Simulation summary

| Crystal | System | Functional | Remark | Result |
|---|---|---|---|---|
| Ti substituting for Mo at the coincidence interface of tetragonal MoSi2(110) with N-terminated TiN(111) | one solute atom per 0.71 nm², matched at 4:9 surface cells, rotated by 0.1°, TiN strained by 0.9% and 0.6% | PBEsol | not checked against measurements; an idealized interface, with no sites tried inside the TiN; the solute relaxes over 1 Å off that site | lowest segregation energy, referenced to a substitutional site in bulk MoSi2 (negative values favour segregation) -2.31 eV |
| titanium substituted for silicon at the (114)[1-10] symmetrical tilt grain boundary in C11b-structured MoSi2 | Si substitutional site, 2.6 Å off the boundary plane, 1 solute/0.81 nm² | r²SCAN | not checked against measurements | E_seg relative to a substitutional site in bulk MoSi2 (negative if bound) -0.42 eV |